DFT results

| Crystal | Symmetry | System | Theory | Remark | Te 3d core-level shift (CLS) referenced to the ideal bulk crystal [eV] |
|---|---|---|---|---|---|
| zinc-blende CdTe | F-43m | Cd on Te's site, charge +2, atom: Te with 4 Cd at 2.77 to 2.88 Å, 4.7 Å from the defect | HSE06 ΔSCF on r2SCAN geometries | such values missed their lab check, which had only other elements | 0.58 |